## CaAsS3 (R-3, rhombohedral)
r²SCAN+D3(BJ) results
hole effective mass m_h* harmonically averaged over directions: 1.685 m₀
highest Γ-point phonon frequency of the simulation cell: 423.6 1/cm